{"formula": "orthorhombic Sm2Co3Ga9", "sg": "Cmcm, no. 63", "xc": "r²SCAN", "remark": "4f moments left out", "magnetic moment [μB/atom]": 0.00}
{"formula": "tetragonal Fe2Ni3", "sg": "I4/mmm, no. 139", "xc": "r²SCAN", "magnetic moment [μB/atom]": 1.55, "observed": "Fe0.4Ni0.6 (alloy, Fm-3m): saturation moment per atom = 1.45 μB"}
{"formula": "monoclinic Ge2TeS2", "sg": "Cc, no. 9", "xc": "r2SCAN+rVV10", "magnetic moment [μB/atom]": 0.00}
{"formula": "monoclinic Ba2LaRuO6", "sg": "C2/m, no. 12", "xc": "r²SCAN", "magnetic moment [μB/atom]": 0.00}